Simulation summary

[r2SCAN] Sc4PTe2S (P2/m): volume = 21.6 A^3/atom
[r²SCAN+rVV10] C10H12CuN4O6S2 (P-1): volume = 10.1 A^3/atom